| compound | symmetry | system | theory | remark | ΔH<sub>f</sub> (E<sub>F</sub> = E<sub>VBM</sub> + E<sub>g</sub>/2) [eV] |
|---|---|---|---|---|---|
| skutterudite Rh<sub>2</sub>Ge<sub>3</sub>Se<sub>3</sub> | - | substitutional Cl impurity at the Se site (Cl<sub>Se</sub>), Wyckoff position 18f (0.02, 0.19, 0.33), at the chemical potential limit most favorable to the defect | r2SCAN with HSE06 band edges | - | 1.22 |
| SrMg<sub>3</sub>TiN<sub>4</sub> | I4<sub>1</sub>/a, #88 | Ti-on-Mg antisite defect (Ti<sub>Mg</sub>), Wyckoff position 16f (0.02, 0.41, 0.06), at the chemical potential limit most favorable to the defect | r2SCAN with HSE06 band edges | further charges may be stable | -0.27 |